Calculated properties

formula  system  experimental value  functional  remark  result
Pm-3m ErMg(100) on I4mm BaSrTi2O6(110) [perovskite (100)]  -  -  r2SCAN+rVV10 with HSE06 band edges  this method failed a lab check: a barrier's change between two metals on one substrate; 4f levels left out  n-type Schottky barrier height 0.01 eV; p-type Schottky barrier height 3.29 eV
K0.5Ag0.5TaO3/KNbO3 on SrTiO3(001)  -  -  a dielectric-dependent hybrid+SOC  this method failed a lab check: barrier for electrons  conduction band offset ΔE<sub>c</sub> (positive if lower in the first layer) -0.795 eV
Nb<sub>2</sub>Se<sub>3</sub> on top of AlN(0001)  -  -  r2SCAN  -  γ<sub>int</sub> 1.73 J m-2
ZrN(100) [Fm-3m]/CdTe(100) [F-43m] interface  -  -  r2SCAN+rVV10  this method failed a lab check: work of separation  work of separation 1.04 J m-2
Pb(001)–LaAlO<sub>3</sub>(10−10) interface  -  -  r2SCAN+rVV10  -  interfacial distance 2.37 Å
junction between Ge and Zn<sub>0.6875</sub>Mg<sub>0.3125</sub>S<sub>0.625</sub>Te<sub>0.375</sub> grown on Ge(110)  -  -  HSE06+SOC  -  valence band offset ΔE<sub>v</sub> (positive if lower in the second layer) 1.250 eV; calculated band gap E<sub>g</sub> of the first layer 0.716 eV; calculated band gap E<sub>g</sub> of the second layer 2.161 eV
Nb<sub>2</sub>Se on top of Ge(111)  -  -  r2SCAN with HSE06 band edges  this method failed its lab check  n-type Schottky barrier height 0.71 eV; p-type Schottky barrier height -0.06 eV
I41md NbP(103) on P4/nmm PrSF(001)  -  -  r2SCAN+rVV10  this method failed a lab check: work of separation  work of separation 0.65 J m-2
R3m BaTiO3(11-20) on F-43m BAs(110)  -  -  r2SCAN+rVV10 with HSE06 band edges  -  valence band offset ΔE<sub>v</sub> (positive if lower in the substrate) -3.57 eV; conduction band offset ΔE<sub>c</sub> (positive if lower in the substrate) -1.66 eV
junction between GaSb and InAs<sub>1−x</sub>Sb<sub>x</sub> (x = 0.25) grown on GaSb(110)  -  -  HSE06+SOC  -  conduction band offset ΔE<sub>c</sub> (positive if lower in the first layer) -0.803 eV; valence band offset ΔE<sub>v</sub> (positive if lower in the second layer) 0.291 eV; calculated band gap E<sub>g</sub> of the first layer 0.593 eV; calculated band gap E<sub>g</sub> of the second layer 0.081 eV
Sb<sub>2</sub>Se<sub>3</sub>(101) [Pnma]/Mg<sub>3</sub>P<sub>2</sub>(110) [Ia-3] interface  -  -  r2SCAN+rVV10  -  work of separation 0.58 J m-2; minimum atom–atom distance between film and substrate 2.28 Å; interfacial dipole 0.65 eV
Ta<sub>2</sub>Si on top of O-terminated diamond(100)  -  -  r2SCAN with HSE06 band edges  this method failed its lab check  n-type Schottky barrier height 3.18 eV; p-type Schottky barrier height 2.11 eV
Pnma YF3(101) on I222 Ag2BaSnSe4(001)  -  -  r2SCAN+rVV10  -  work of separation 0.41 J m-2; minimum atom–atom distance between film and substrate 2.52 Å; interfacial dipole -0.50 eV
C2/c Nb2O5(100) on P212121 GeF2(100)  -  -  r2SCAN+rVV10 with HSE06 band edges  -  valence band offset ΔE<sub>v</sub> (positive if lower in the substrate) -2.43 eV; conduction band offset ΔE<sub>c</sub> (positive if lower in the substrate) -3.46 eV
Ti3Sb on β-Ga2O3(001)  -  -  r2SCAN  -  γ<sub>int</sub> -2.92 J m-2
junction between In<sub>x</sub>Al<sub>1−x</sub>As (x = 0.0625) and InP grown on InP(001)  -  -  HSE06+SOC  -  conduction band offset ΔE<sub>c</sub> (positive if lower in the first layer) -0.377 eV; valence band offset ΔE<sub>v</sub> (positive if lower in the second layer) 0.102 eV; calculated band gap E<sub>g</sub> of the first layer 1.660 eV; calculated band gap E<sub>g</sub> of the second layer 1.384 eV
CaSi on Si(001), with segregated Y  -  -  r2SCAN with HSE06 band edges  this method failed its lab check  n-type Schottky barrier height 0.55 eV; p-type Schottky barrier height 0.57 eV
crystalline TaV/ZrO<sub>2</sub> interface  -  -  r2SCAN  a learned potential made the glass  work function of the separated electrode 4.622 eV; ideal work of separation with unrelaxed surfaces 4.099 J m-2
YGe(001) [Cmcm]/La<sub>2</sub>Si<sub>2</sub>O<sub>7</sub>(001) [P2<sub>1</sub>/c] interface  -  -  r2SCAN+rVV10  this method failed a lab check: work of separation  work of separation 1.11 J m-2
B in place of Si at the interface of C49-TiSi2(010) on Si(001)  0.84×10¹⁴ per cm²  -  r2SCAN  another sort of site lies lower; an idealized interface; this method failed its lab check  n-type SBH modulation by the interfacial dopant, relative to the undoped contact 0.27 eV
P4/mmm CoPt(001) on I-42m Cu2CdGeTe4(001)  -  -  r2SCAN+rVV10  this method failed a lab check: work of separation  work of separation 2.09 J m-2
Ag<sub>3</sub>Sn on top of Ge(110)  -  -  r2SCAN  -  γ<sub>int</sub> 0.76 J m-2
YCu<sub>2</sub> on top of 6H-SiC(000-1)  -  -  r2SCAN with HSE06 band edges  this method failed its lab check  n-type Schottky barrier height 1.70 eV; p-type Schottky barrier height 1.21 eV
GaN(10-10) [P6<sub>3</sub>mc] with a SiO<sub>2</sub>(001) [P4<sub>1</sub>2<sub>1</sub>2] overlayer  -  the interface of GaN with SiO2: valence band offset 3.2 eV (GaN's edge is the higher, PEALD SiO2, XPS); the interface of GaN with SiO2 (amorphous): conduction band offset 3.6 eV (in size, film)  r2SCAN+rVV10 with HSE06 band edges  -  valence band offset ΔE<sub>v</sub> (positive if lower in the substrate) -2.44 eV; conduction band offset ΔE<sub>c</sub> (positive if lower in the substrate) 1.92 eV
junction between CdS<sub>1−x</sub>Se<sub>x</sub> (x = 0.5) and In<sub>0.5</sub>Al<sub>0.5</sub>As<sub>0.6875</sub>Sb<sub>0.3125</sub> grown on GaSb(110)  -  -  HSE06+SOC  this method failed a lab check: barrier for electrons  conduction band offset ΔE<sub>c</sub> (positive if lower in the first layer) 0.416 eV
TiAl(101)–layered boron nitride-structured BN(0001) interface  -  -  r2SCAN+rVV10  -  interfacial distance 3.80 Å
OsB<sub>2</sub> on top of ZnO(000-1)  -  -  r2SCAN  -  γ<sub>int</sub> 0.87 J m-2
CdSnP<sub>2</sub>(100) [I-42d] with an InGaAs<sub>2</sub>(001) [P-4m2] [zincblende (100)] overlayer, fit 3  -  -  r2SCAN+rVV10 with dielectric-dependent hybrid r2SCAN band edges  not checked against measurements  valence band offset ΔE<sub>v</sub> (positive if lower in the substrate) 0.39 eV; conduction band offset ΔE<sub>c</sub> (positive if lower in the substrate) -0.31 eV
VN(100) [Fm-3m]/BeTe(100) [F-43m] interface  -  -  r2SCAN+rVV10  this method failed a lab check: work of separation  work of separation 1.31 J m-2
NaCl(100) [Fm-3m] with an AgCuS(010) [Cmcm] overlayer  -  -  r2SCAN+rVV10 with HSE06 band edges  -  valence band offset ΔE<sub>v</sub> (positive if lower in the substrate) 1.87 eV; conduction band offset ΔE<sub>c</sub> (positive if lower in the substrate) -3.69 eV
Pnma IrGe(001) on Pca21 HfO2(100)  -  -  r2SCAN+rVV10 with HSE06 band edges  this method failed a lab check: a barrier's change between two metals on one substrate  n-type Schottky barrier height 1.85 eV; p-type Schottky barrier height 4.19 eV
Ti<sub>3</sub>SiC<sub>2</sub> on top of 6H-SiC(000-1)  -  -  r2SCAN  -  γ<sub>int</sub> 0.56 J m-2